First-principles data

NiSi2 (space group Fm-3m)
functional: PBE
E_form: -0.35 eV/atom
experiment: formation enthalpy -20.7 kcal/mol (CaF2 type)

Ar3Rb2K4Te3 (space group I4/mmm)
functional: r²SCAN
E_form: -0.90 eV/atom